Task: estimate the r2SCAN meta-GGA result for Rh migration by the interstitial mechanism in HfB2 [P6/mmm].
Answer: local magnetic moment on Rh in the most stable configuration 0 μB, relaxation volume in the lowest-energy state 28.5 Å^3, minimum Rh-B distance in the ground state 2.02 Å and minimum Rh-Hf distance in the ground state 2.62 Å